* LaAl2 in Fd-3m, defect pair of nitrogen at an interstitial site and an aluminum vacancy defect: r²SCAN relaxation volume (192-site supercell) 7.3 Å³, distance from the defect atom to the nearest Al atom 1.85 Å, distance from the N defect atom to the center of the vacant site 2.68 Å, Bader charge of the N defect atom -2.19 e
* zinc-blende GaAs in F-43m, beryllium at an interstitial site, at the lowest point of the migration energy curve: GGA-PBEsol (remark: the same calculation in r2SCAN missed its lab check) relaxation volume (charge +2, Fermi level at the valence band top) 11.5 Å³, relaxation volume (charge +2, Fermi level at the conduction band bottom) 45.7 Å³
* β-Ga2O3 in C2/m, defect pair of beryllium at the gallium position and sulfur at the oxygen position, lowest-energy configuration for each charge state: DD-r²SCAN (remark: not checked against measurements) relaxation volume (charge -1, Fermi level at the valence band top) 3.1 Å³, relaxation volume (charge -1, Fermi level at the conduction band bottom) -4.1 Å³, slope of the formation energy with tensile biaxial strain in the (001) plane (charge -1, Fermi level at the valence band top) 48 meV/%, slope of the formation energy with tensile strain under uniaxial stress along [100] (charge -1, Fermi level at the valence band top) 35 meV/%
* 4H-SiC in P63mc, B on Si's site next to Be on Si's site, in its lowest form at each charge: r²SCAN (remark: not checked against measurements) relaxation volume (charge 0) -6.0 Å³, slope of the formation energy with tensile biaxial strain in the (001) plane (charge 0) 207 meV/%, slope of the formation energy with tensile strain under uniaxial stress along [100] (charge 0, minimum over orientations) 50 meV/%, slope of the formation energy with tensile strain under uniaxial stress along [100] (charge 0, maximum over orientations) 122 meV/%
* monoclinic HfO2 in P2_1/c, defect pair of indium at the hafnium position and sulfur at the oxygen position, lowest-energy configuration for each charge state: r²SCAN (remark: not checked against measurements) relaxation volume (charge +3, Fermi level at the valence band top) 13.6 Å³, relaxation volume (charge +3, Fermi level at the conduction band bottom) 16.2 Å³, slope of the formation energy with tensile biaxial strain in the (001) plane (charge +3, Fermi level at the valence band top) -151 meV/%, slope of the formation energy with tensile strain under uniaxial stress along [100] (charge +3, Fermi level at the valence band top) 36 meV/%
* hexagonal La2O3, defect pair of strontium at the lanthanum position and an oxygen vacancy defect, lowest-energy configuration for each charge state: r²SCAN (remark: not checked against measurements) relaxation volume (charge 0) 5.0 Å³
* 2H-AlN, defect pair of scandium at the aluminum position and a native nitrogen interstitial, lowest-energy configuration for each charge state: DD-r²SCAN (remark: not checked against measurements) relaxation volume (charge -1, Fermi level at the valence band top) 16.7 Å³, relaxation volume (charge -1, Fermi level at the conduction band bottom) 9.7 Å³, slope of the formation energy with tensile biaxial strain in the (001) plane (charge -1, Fermi level at the valence band top) -603 meV/%, slope of the formation energy with tensile strain under uniaxial stress along [100] (charge -1, Fermi level at the valence band top, minimum over orientations) -216 meV/%, slope of the formation energy with tensile strain under uniaxial stress along [100] (charge -1, Fermi level at the valence band top, maximum over orientations) -213 meV/%
* cubic Y2O3 in Ia-3, defect pair of calcium at the yttrium position and zirconium at the yttrium position, lowest-energy configuration for each charge state: HSE (remark: not checked against measurements) relaxation volume (charge 0) -5.1 Å³, slope of the formation energy with tensile biaxial strain in the (001) plane (charge 0, minimum over orientations) 43 meV/%, slope of the formation energy with tensile biaxial strain in the (001) plane (charge 0, maximum over orientations) 56 meV/%, slope of the formation energy with tensile strain under uniaxial stress along [110] (charge 0, minimum over orientations) 3 meV/%, slope of the formation energy with tensile strain under uniaxial stress along [110] (charge 0, maximum over orientations) 36 meV/%
* AlTi2N in P6_3/mmc, V_Ti–F complex, 1 Al and 2 Ti around the fluorine atom: r²SCAN (remark: rough, from a coarse k-mesh) relaxation volume 4.1 Å³
* β-Si3N4 in P63/m, C on Si's site next to Ti on Si's site, in its lowest form at each charge: DD-r²SCAN (remark: not checked against measurements) relaxation volume (charge -1, Fermi level at the valence band top) 2.8 Å³, relaxation volume (charge -1, Fermi level at the conduction band bottom) 0.6 Å³
* diamond cubic Si in Fd-3m, defect pair of substitutional gold and substitutional indium, lowest-energy configuration for each charge state: r²SCAN relaxation volume (charge +1, Fermi level at the valence band top) 14.0 Å³, relaxation volume (charge +1, Fermi level at the conduction band bottom) 11.2 Å³, slope of the formation energy with tensile biaxial strain in the (001) plane (charge +1, Fermi level at the valence band top, minimum over orientations) -142 meV/%, slope of the formation energy with tensile biaxial strain in the (001) plane (charge +1, Fermi level at the valence band top, maximum over orientations) -90 meV/%, slope of the formation energy with tensile strain under uniaxial stress along [110] (charge +1, Fermi level at the valence band top, minimum over orientations) -124 meV/%, slope of the formation energy with tensile strain under uniaxial stress along [110] (charge +1, Fermi level at the valence band top, maximum over orientations) -9 meV/%
* diamond-cubic Ge in Fd-3m, Tc on Ge's site, in its lowest form at each charge: r²SCAN relaxation volume (charge 0) -0.1 Å³, slope of the formation energy with tensile biaxial strain in the (001) plane (charge 0, minimum over orientations) -4 meV/%, slope of the formation energy with tensile biaxial strain in the (001) plane (charge 0, maximum over orientations) 10 meV/%, slope of the formation energy with tensile strain under uniaxial stress along [110] (charge 0, minimum over orientations) -2 meV/%, slope of the formation energy with tensile strain under uniaxial stress along [110] (charge 0, maximum over orientations) 5 meV/%
* rhombohedral perovskite AlLaO3, defect pair of nitrogen at the oxygen position and nitrogen at the oxygen position, lowest-energy configuration for each charge state: r²SCAN (remark: rough, as the host's stress is far from linear; depends on the cell's size; not checked against measurements) relaxation volume (charge +4, Fermi level at the valence band top) 19.3 Å³, relaxation volume (charge +4, Fermi level at the conduction band bottom) 15.5 Å³, slope of the formation energy with tensile biaxial strain in the (001) plane (charge +4, Fermi level at the valence band top) -310 meV/%, slope of the formation energy with tensile strain under uniaxial stress along [100] (charge +4, Fermi level at the valence band top, minimum over orientations) -102 meV/%, slope of the formation energy with tensile strain under uniaxial stress along [100] (charge +4, Fermi level at the valence band top, maximum over orientations) -43 meV/%
* cubic BAs, platinum at an interstitial site, at the lowest point of the migration energy curve: r²SCAN (remark: not checked against measurements) relaxation volume (charge 0) 24.2 Å³
* Pt2Si in I4/mmm, rearranged defect that began as N on Pt's site: r²SCAN (remark: a host atom left its site as it relaxed) relaxation volume (216-site supercell) -3.5 Å³, distance from the defect atom to the nearest Si atom 1.74 Å, distance from the N defect atom to the center of the site where it began 0.93 Å, Bader charge of the N defect atom -1.81 e
* zinc-blende ZnS, palladium at an interstitial site, at the lowest point of the migration energy curve: HSE (remark: not checked against measurements) relaxation volume (charge 0) 10.4 Å³